a-HfO2 with an OH site density of 6.7 sites/nm², tetrakis(tert-butoxo)hafnium adsorbed on a full inhibitor layer of butanethiol (bound by BuSH + OH* → C4H9S* + H2O; 3.3 per nm²), slab cell with a surface area of 1.19 nm²
functional: HSE06-D3(BJ)//r2SCAN+rVV10
remark: not checked against measurements; crowded by its periodic images; one patch of a glass that a learned potential made
molecular ΔE_ads (negative for binding): -1.11 eV

amorphous InGaZnO4 quenched at 3 K/ps, O atom (neighbours In at 2.10 Å (which has 5 O), In at 2.14 Å (6 O), In at 2.15 Å (6 O); 2.76 Å from the defect) at an O vacancy holding one H (charge +1; as H on metal; the missing O was bonded to 2 In and 1 Ga; nearest metals Ga at 1.9 Å, In at 2.0 Å, In at 2.4 Å, Ga at 3.3 Å and Zn at 3.4 Å)
functional: LAK on r2SCAN geometries
remark: such values missed their lab check; a learned potential made the glass
¹⁷O C_Q: 3.40 MHz
EFG asymmetry parameter η: 0.53

gas-phase reaction AlMe3(NH2Me) → AlMe3 + MeNH2
functional: a collision-limit estimate on r2SCAN-D4//PBE0-D3(BJ)
remark: not checked against measurements
log10 of the upper-bound first-order rate constant (s⁻¹) in the high-pressure limit at 200 °C: 5.9
log10 of the upper-bound first-order rate constant (s⁻¹) in the high-pressure limit at 300 °C: 8.0
log10 of the upper-bound first-order rate constant (s⁻¹) in the high-pressure limit at 400 °C: 9.4

Si-I, O interstitial paired with the C interstitial (O(i)–C(i)), charge +1, Cs symmetry, local vibrational mode: the 4th highest of 4
functional: r2SCAN
fraction of the mode's kinetic energy on a Si atom 1.77 Å from the defect's O atom: 0.44
proportion of the vibrational mode's kinetic energy localised on the oxygen of the defect: 0.20
fraction of the mode's kinetic energy on a Si atom 1.79 Å from the defect's C atom: 0.12
fraction of the mode's kinetic energy on a Si atom 1.76 Å from the defect's O atom: 0.09
angle between ⟨111⟩ and the displacement of the defect O atom: 19 deg

rearranged form of amorphous SiO2 with OH, after adsorbing 5.5 HCl per nm², reaction HCl(g) → HCl(surface, split or whole), 1.45 nm² cell
functional: RPBE//r2SCAN+rVV10
remark: not checked against measurements; a rebuilt layer, which a real surface needn't reach; one patch of a glass that a learned potential made
average ΔE of reaction over the coverage range from zero to the present coverage: -0.05 eV
interval-averaged reaction energy (coverage from 4.1/nm² to the current coverage): 0.30 eV

4H-SiC [P63mc], Ti interstitial (Ti(i)), 4H polytype, charge +3, spin 1/2, about Cs symmetry, nucleus: Si with 4 C at 1.84 to 1.97 Å and 1 Ti at 2.54 Å, 2.54 Å from the atom with the most spin
functional: DD-PBE0 on HSE06 geometries
atomic spin population (Voronoi partitioning): 0.021 electrons

SiBr2 adsorbed on Si-terminated C54-TiSi2(111)
functional: r2SCAN+rVV10//rev-vdW-DF2
remark: the same calculation in rev-vdW-DF2 missed its lab check on binding energies; some starts fell apart, so it may be short-lived
ΔG_ads (harmonic approximation, 200 °C, 10 Pa): -0.94 eV
ΔG_ads (harmonic approximation, 300 °C, 10 Pa): -0.68 eV
ΔG_ads (harmonic approximation, 400 °C, 10 Pa): -0.42 eV

CN(ad) → C(ad) + N(ad) on Ru(0001) (CN precoverage: 3.9 nm⁻²), lateral cell area: 1.02 nm²
functional: harmonic transition-state theory on optB88-vdW//rev-vdW-DF2
remark: the same calculation in rev-vdW-DF2 missed its lab check on clean surfaces' barriers
base-10 logarithm of the forward reaction rate constant in s⁻¹ at 200 °C: -4.3
base-10 logarithm of the forward reaction rate constant in s⁻¹ at 300 °C: -1.4
base-10 logarithm of the forward reaction rate constant in s⁻¹ at 400 °C: 0.6
300 °C reverse rate constant per site at unit coverages, log10(k/s⁻¹): -4.1

a parallel bilayer of MoSe2 in AbA BcB stacking, at -4% biaxial strain, sites lettered from the bottom, anions in capitals
functional: rev-vdW-DF2
remark: not checked against measurements
valence-band maximum (VBM) vs. vacuum above the slab: -5.371 eV
E_CBM − E_vac (top side): -4.260 eV

single gas-phase pair of neutral Mn and Pb atoms, zero of energy at infinitely separated atoms, lowest electronic state obtained
functional: scalar-relativistic LDA
remark: not checked against measurements
two-body interaction energy at 0.35 Å separation: 7408.0 eV
two-body interaction energy at 0.4 Å separation: 5052.1 eV
two-body interaction energy at 0.45 Å separation: 3570.5 eV
two-body interaction energy at 0.5 Å separation: 2589.6 eV
two-body interaction energy at 0.6 Å separation: 1403.1 eV
two-body interaction energy at 0.7 Å separation: 786.4 eV

Ca-Si codoped zincblende GaN with 16.7% and 16.7% of the cations replaced, respectively, relaxed lattice parameters and positions (zero stress), one Ga32Ca8Si8N48 SQS, no configurational averaging
functional: LDA
remark: not checked against measurements
E − Ewz: 28.8 meV per formula unit

bare, unpassivated (0001) surface of the α polymorph of Al2O3, surface O atom (bonded to 3 Al, and to Al of the adsorbate; 0.2 Å below the adsorbate-free surface's top heavy atom; one of 3 alike) beside intact adsorbed AlMe2(OiPr), at a coverage of 0.73/nm²
functional: r2SCAN on r2SCAN+rVV10 geometries
remark: at best metastable, as a reacted form is lower
initial-state Bader charge of O (no core hole): -1.69 e
final-state partial charge on O from Bader analysis, including the charge of the core hole: -0.98 e
spread of initial-state O 1s binding-energy shifts over like sites (maximum minus minimum): 0.09 eV

SiO2/Si(001) stack (structure 2), Si atom (bonded to 4 O at 1.58 to 1.80 Å; 0.0 Å from the defect's centre; 1.5 Å into the amorphous SiO2 from the interface) at a Si dangling bond (backed by three O) (charge +1; 1.5 Å into the amorphous SiO2 from the interface) in a stack
functional: HSE06
remark: one small model of the interface
net charge on Si from ground-state IAO population analysis: 1.81 e

a-In-Zn-O (cation ratio In:Zn = 1:1), O atom (neighbours Zn at 2.08 Å (which has 4 O), In at 2.11 Å (5 O), In at 2.23 Å (6 O), In at 2.25 Å (5 O)), melt-quench model no. 2, without defects, 1 eV smearing, energy calibration from the experimental ZnO peak position
functional: LAK with a full core hole on r2SCAN geometries
remark: not checked against measurements; a learned potential made the glass
O K-edge absorption intensity at the top of peak 1 of 4 (as a cross section): 0.89 Mb
absolute height of the 2nd of 4 peaks in the oxygen K-edge absorption spectrum: 0.87 Mb
O K-edge XANES peak cross-section (peak 3 of 4): 0.73 Mb
σ_abs at the 4th of 4 O K-edge maxima: 0.44 Mb

CH3N(C)CH3 on W(110)
functional: rev-vdW-DF2
remark: this method missed its lab check
energy of formation from CH4(g), NH3(g) and H2(g): 1.65 eV

LaF3(0001), reaction La* + pyridine(g) → La(py)* (py = pyridine) at a top La atom (originally bonded to 9 F), 1.33 nm² cell
functional: RPBE//r2SCAN+rVV10
remark: not checked against measurements
energy of reaction for ligand uptake: -0.19 eV

bare Mo(110), reaction MoCl5 → MoCl4* + Cl* at a full inhibitor layer of pinacolborane (bound by HBpin → BC6H12O2* + ½ H2; 2.6 per nm²), 1.54 nm² cell
functional: optB88-vdW//r2SCAN+rVV10
remark: not checked against measurements; a product has no bond to the surface, and might desorb
ΔEr for forming the adsorbed products from the non-interacting reactants: -2.01 eV

amorphous In-Ga-Zn oxide (In:Ga:Zn = 2:1:3), O atom (neighbours Ga at 1.85 Å (which has 4 O), Ga at 1.86 Å (5 O), Zn at 1.91 Å (4 O)), defect-free, quenched sample 1
functional: HSE06 ΔSCF on r2SCAN geometries
remark: not checked against measurements; a learned potential made the glass
O 1s core-level binding energy shift relative to the O average in the defect-free film: 0.55 eV

the gas-phase dissociation [GaI3]2 → GaI3 + GaI3
functional: r2SCAN-D4//ωB97X-D3(BJ)
remark: not checked against measurements
dissociation energy at 0 K: 0.73 eV

gas-phase reaction ZnF2 → ZnF + F
functional: r2SCAN-D4//PBE0-D3(BJ)
bond-breaking enthalpy at 298 K: 494.9 kJ mol⁻¹

CaRh2P2 [I4/mmm], r2SCAN structure
functional: PBEsol + Boltzmann transport with a constant mean free path
remark: not checked against measurements
orbital contribution to the transverse MR ratio (3-axis avg., B·λ = 100 T·nm): 1.9 %
orbital contribution to the transverse MR ratio (3-axis avg., B·λ = 1000 T·nm): 63 %
orbital LMR at B × MFP = 100 T nm (mean of three axes): 0.91 %
orbital LMR at B × MFP = 1000 T nm (mean of three axes): 17 %

the gas-phase dissociative ionization e⁻ + IrOBr → IrO⁺ + Br + 2 e⁻
functional: r2SCAN-D4//ωB97X-D3(BJ)
remark: not checked against measurements
thermodynamic threshold energy at 0 K: 12.91 eV

hydroxylated m-ZrO2(-111) with 4.5 bridging OH/nm², reaction C6H11O* + H* → C6H12O at a full inhibitor layer of 3-hexyne (bound by hexyne + H* → C6H11*; 3.0 per nm²), slab cell with a surface area of 1.33 nm²
functional: transition-state theory on rev-vdW-DF2//r2SCAN+rVV10
remark: r2SCAN+rVV10 missed its lab check on layers' densities and losses; the loss may only thin the layer
log10 of the net rate per site in s⁻¹ at 150 °C, ignoring competing reactions: -3.7
log10 of the net rate per site in s⁻¹ at 250 °C, ignoring competing reactions: 0.7
log10 of the net rate per site in s⁻¹ at 350 °C, ignoring competing reactions: 3.6
log10 of the net rate per site in s⁻¹ at 450 °C, ignoring competing reactions: 5.6

Si-substituted beta-Ga2O3 (C2/m, Ga-site fraction 1.67%, dopant concentration 6.3×10²⁰ cm⁻³), dopants: neutral and periodic, site neighbors: 4 O, lattice: undoped r2SCAN, SOC: off
functional: TASK on r2SCAN geometries
remark: not checked against measurements
n/ND: 1

transition state in the aqueous cleavage of the Ti-N bond of Ti(NH2)3-NHTi(NH2)3 (a cluster model of a nitrogen-rich nitride of Ti) by acid hydrolysis with H3O⁺, 3 further explicit waters, etchant at 1 mol/L, hydrolysis; at this point: Ti-N breaks
functional: ωB97M-V/SMD//B3LYP-D4
IAO atomic charge at the Ti centre: 1.37 e
partial charge on the leaving nitrogen from intrinsic atomic orbital analysis: -1.03 e

O-vacancy defect near the interface of an amorphous Al2O3 film on amorphous InGa3Zn2O8, 0.3 Å into the amorphous InGa3Zn2O8 from interface 1, total charge +2, reaction: H in the O vacancy + H on a nearby anion → the vacancy + H2
functional: HSE06
remark: one path at one site in one model; not checked against measurements
Ea (forward): 2.01 eV
Ea,rev: 0.62 eV
reaction energy: 1.39 eV

a-Si3N4 slab terminated by NH2 (4.3 nm⁻²) and NH (4.3 nm⁻²), reaction N-H* + Hf(OtBu)4 → N-Hf(OtBu)3* + tBuOH (Hf(OtBu)4 = tetrakis(tert-butoxo)hafnium) at a full inhibitor layer of acetylacetone (enol) (bound by Hacac + NH2* → C5H7O2* + NH3; 3.4 per nm²), less one molecule per cell,, 1.16 nm² periodic slab, gas held at 10 Pa
functional: transition-state theory on HSE06-D3(BJ)//r2SCAN+rVV10
remark: not checked against measurements; a higher saddle may lie on the way; crowded by its periodic images; its edge-sharing tetrahedra may be unusually reactive; one patch of a glass that a learned potential made; the slab has a lower form; with estimated vibrations
Arrhenius activation energy of the reaction from the adsorbed state at 250 °C: 4.23 eV
log10 of the surface reaction rate constant relative to the adsorbed state, k in s⁻¹, T = 250 °C: -27.7

AlN(0001) with 3/4 ML NH2 and 1/4 ML NH3 on the top-layer Al atoms, (cyclopentadienyl)tris(dimethylamido)hafnium adsorbed, slab cell with a surface area of 1.00 nm²
functional: rev-vdW-DF2//r2SCAN+rVV10
remark: not checked against measurements; the polar slab has an unscreened field
molecular ΔE_ads (negative for binding): -0.67 eV

HCO* → CO* + H* step on the Si-terminated PtSi(011) slab (axes b < a < c)
functional: rev-vdW-DF2
remark: not checked against measurements
reaction energy relative to isolated adsorbed species, without coadsorbate interactions: 0.00 eV

gaseous Ga(AsH3), name: (arsine)gallium
functional: PBE0-D3(BJ)//ωB97X-D3(BJ)
remark: not checked against measurements
VIE: 5.54 eV
IP_ad: 5.45 eV
electron affinity (vertical): 0.34 eV
adiabatic electron affinity: 0.49 eV
VDE of the anion: 0.51 eV

Pt (111), bare, bis(cyclopentadienyl)dihydridomolybdenum adsorbed, 1.07 nm² periodic slab, gas held at 10 Pa
functional: transition-state theory on rev-vdW-DF2//r2SCAN+rVV10
remark: this method missed its lab check on desorption; its electronic state is in doubt; the adsorbed molecule has a nearly broken bond
log10 θ_mol,eq (fractional, non-reactive) at 250 °C: 0.0

Al(N(CH3)2)2F on the Al termination of Al3Ti(110)
functional: rev-vdW-DF2
length of the Al–F bond in the adsorbed state: 1.86 Å